Calculated properties

Task: estimate the r2SCAN shifted to the HSE06 gap + SOC result for ThOTe in P4/nmm, tetragonal.
Answer: calculated E_onset − Eg 0.34 eV, energy at which direct absorption first reaches 10 per micrometre 2.74 eV, optical absorption coefficient for vertical transitions at a wavelength of 589 nm 5.7 per μm and ideal PCE at 0.5 μm absorber thickness (direct transitions only) 23.8 %